Calculated properties

Compound; Space group; Functional; Remark; Result
Ti2CoCu; I4/mmm; PET-OMat-S (machine-learned potential); -; "shear modulus (VRH average) 44.64 GPa; VRH Young's modulus 120.1 GPa; elastic stiffness coefficient c11 187.3 GPa; elastic stiffness coefficient c12 86.79 GPa; elastic stiffness coefficient c13 115.8 GPa; elastic stiffness coefficient c33 153.3 GPa"
MgMo5Se8; F-43m; DFT-PBEsol; -; "shear modulus (VRH average) 23.98 GPa; VRH Young's modulus 67.12 GPa; elastic stiffness coefficient c11 144.0 GPa; elastic stiffness coefficient c12 94.91 GPa; elastic stiffness coefficient c44 23.61 GPa; ν (Hill average) 0.400"
Li6H2ClF3; Cm; SevenNet-0 (machine-learned potential); doubtful: it relaxed to a cell whose proportions differ from the given one's by over 8%; "shear modulus (VRH average) 23.37 GPa; VRH Young's modulus 59.73 GPa; ν (Hill average) 0.278; polycrystalline P-wave velocity 6.432 km/s; S-wave velocity of the polycrystalline material 3.567 km/s; θD^el 544.5 K"
CdHgZnSe3; P3m1; MACE-MPA-0 (machine-learned potential); -; "shear modulus (VRH average) 14.83 GPa; VRH Young's modulus 39.94 GPa; elastic stiffness coefficient c11 65.69 GPa; elastic stiffness coefficient c12 31.51 GPa; elastic stiffness coefficient c13 28.92 GPa; elastic stiffness coefficient c33 80.80 GPa"
K2LiMnH6; P-3m1; PET-OMat-S (machine-learned potential); -; "shear modulus (VRH average) 10.42 GPa; VRH Young's modulus 25.27 GPa; elastic stiffness coefficient c11 38.89 GPa; elastic stiffness coefficient c12 7.22 GPa; elastic stiffness coefficient c13 -4.71 GPa; elastic stiffness coefficient c33 58.60 GPa"
EuMg2; P6/mmm; MACE-MPA-0 (machine-learned potential); doubtful: it relaxed to a cell whose proportions differ from the given one's by over 8%; "shear modulus (VRH average) 15.95 GPa; VRH Young's modulus 39.18 GPa; ν (Hill average) 0.228; polycrystalline P-wave velocity 3.490 km/s; S-wave velocity of the polycrystalline material 2.072 km/s; θD^el 220.1 K"
CaInCl3; R3m; DFT-r2SCAN; -; "shear modulus (VRH average) 10.69 GPa; VRH Young's modulus 27.68 GPa; elastic stiffness coefficient c11 38.68 GPa; elastic stiffness coefficient c12 15.77 GPa; elastic stiffness coefficient c13 16.57 GPa"
Sc2PAs; P63/mmc; PET-OMat-S (machine-learned potential); -; "shear modulus (VRH average) 55.61 GPa; VRH Young's modulus 138.2 GPa; elastic stiffness coefficient c11 145.6 GPa; elastic stiffness coefficient c12 52.67 GPa; elastic stiffness coefficient c13 59.53 GPa; elastic stiffness coefficient c33 173.1 GPa"